## aqueous reaction Hf(OH)₃-NHHf(OH)₃ + F⁻ (Hf–N cleavage, cluster model of an oxidized Hf nitride surface), 1 M etchant, 3 more waters treated explicitly, bond from the metal to the incoming group forms first
ωB97M-V/C-PCM//B3LYP-D4 results
remark: this method missed its lab check; the metal has fewer neighbors than in many solids, so may react far more easily than its film; the metal may hold too few waters; ωB97M-V's barriers on metals are below measured ones; forms with a further bridge, which can be much lower, were left out
activation free energy at 25 °C (largest rise from the reactants or any earlier minimum): 97.7 kJ mol⁻¹
per-bond log10 TST rate (rate in s⁻¹) for 1 M etchant at T = 25 °C: -4.3

## hexagonal MoC (molybdenum monocarbide) [P6̄m2], diffusion of interstitial Cu
RPBE on r2SCAN geometries results
remark: not checked against measurements
migration energy in the (001) plane: 2.49 eV
upper bound on the 3D migration barrier: 4.65 eV
highest saddle-point energy along the Cu diffusion path relative to bulk Cu: 8.40 eV

## isolated system of one neutral arsenic atom and one neutral strontium atom, lowest electronic state found, classical scattering, repulsive part of the potential, vs. center-of-mass energy
scalar-relativistic r2SCAN results
remark: not checked against measurements
transport cross-section σtr at E = 100 eV: 4.58 Å²
transport cross-section σtr at E = 300 eV: 2.75 Å²
transport cross-section σtr at E = 1000 eV: 1.46 Å²
transport cross-section σtr at E = 3000 eV: 0.771 Å²

## GaMe3 adsorbed on amorphous Si2N2O with 1.7 NH2, 3.4 OH and 3.4 NH per nm², coverage 0.85 per nm², intact
ωB97M-V//r2SCAN+rVV10 results
remark: not checked against measurements; one small patch, and a learned potential made the glass; the surface is metastable, as it has a lower form
E_ads (negative for stable adsorption): -0.97 eV

## 3-atom Ir cluster on hydroxylated monoclinic HfO2(-111), with 2.3 terminal OH and 2.3 bridging OH per nm², most stable isomer identified, with any surface reaction
PBEsol results
remark: the same calculation in r2SCAN+rVV10 missed its lab check; may include a change of the surface itself; it reacts with the surface, and a lower structure may well be missing
average adatom–adatom binding energy per atom of the cluster, isolated-adatom reference (positive = attractive): 1.21 eV
energy per atom relative to the bulk metal: 2.98 eV
average binding energy per atom of the supported cluster, free-atom reference (positive = bound): 5.40 eV

## beta-brass (ZnCu), crystal structure from r2SCAN
LAK results
ρ₀λ figure of merit in the constant-mean-free-path approximation: 7.18 ×10⁻¹⁶ Ω m²

## Ge-H bond scission by HF in GeH(GeH₃)₂-H (a Ge model cluster) in water, 4 extra explicit H2O, [etchant] = 1 M, direct route, no adduct
LC-ωPBE-D3(BJ)/SMD//B3LYP-D4 results
remark: this method missed its lab check
reactant-complex free energy at 25 °C, referenced to the free reactants: 24.2 kJ mol⁻¹
Gibbs energy of activation Δ‡G from separated reactants (germanium–fluorine bond formation, germanium–hydrogen bond cleavage and 5 hydrogen transfers, T = 25 °C): 145.5 kJ mol⁻¹
ΔG(separated reactants → product complex) at 25 °C: 29.7 kJ mol⁻¹

## CH₂CHNH adsorbate on the Al/Ni-terminated NiAl(110) facet
RPBE//rev-vdW-DF2 results
remark: the same calculation in rev-vdW-DF2 missed its lab check
formation energy referenced to gas-phase CH₄, NH₃ and H₂: 3.31 eV

## porous methylated silica glass (SiCOH) containing two CH3 groups per three Si (modeled by Si₂₇C₁₈O₄₅H₅₄), reaction Si-CH3 + H2O → Si-OH + CH4 of one molecule with one Si-CH3 bond, single site chosen for a low-energy transition state: bond length 1.83 Å, Si under attack with 3 O and 1 C neighbors, departing C with 3 H and 1 Si neighbors and angles to the bond of 110°, 110° and 112°
PBE0-D3(BJ) on r2SCAN+rVV10 geometries results
remark: not checked against measurements; the glass is a bond-switching model
relative energy ΔE of the reactant complex (free gas + empty glass = 0): -0.33 eV

## amorphous oxide with a metal composition of In:Ga:Zn = 10:1:1, O atom (bonded to 4 In; 2.97 Å from the defect) at interstitial H (charge -1; as a hydroxyl; nearest metals Zn at 2.5 Å, In at 2.6 Å, In at 2.7 Å, In at 3.4 Å and In at 3.6 Å)
HSE06 on r2SCAN geometries results
remark: such values missed their lab check; a learned potential made the glass; it may ionize in a larger cell; metals trap two of the electrons, and in HSE06 such forms are almost never as stable as charge +1; includes a lasting rearrangement of the glass
¹⁷O quadrupolar coupling constant C_Q: -2.55 MHz

## amorphous oxide with a metal composition of In:Ga:Zn = 2:2:1, In atom (bonded to 5 O at 2.12 to 2.26 Å), non-defective cell, melt-quench realization 2
r2SCAN results
remark: such values missed their lab check, which had only other elements; a learned potential made the glass
¹¹⁵In quadrupole coupling C_Q (eQV_zz/h): 231 MHz
EFG asymmetry parameter η: 0.07

## Ga-Sb bond oxidation in an aqueous medium with H₂O₂ as the oxidizing agent (GaSb represented by a GaCl₂(H₂O)-SbH₂ cluster), 3 additional explicit water molecules, 1 M etchant, stepwise oxidation
ωB97M-V/SMD//B3LYP-D4 results
remark: this method missed its lab check; includes the metal's uptake of water; the metal may hold too few waters
reactant-complex free energy at 25 °C, referenced to the free reactants: 8.0 kJ mol⁻¹
Gibbs energy of the intermediate relative to the separated reactants (with the bond whole and no new group other than water on the metal after the oxidant has split, 25 °C): -260.3 kJ/mol
Gibbs energy of the second transition state relative to the separated reactants (Ga-O forms and Ga-Sb breaks, 25 °C): -252.4 kJ/mol
ΔG(separated reactants → product complex) at 25 °C: -337.1 kJ mol⁻¹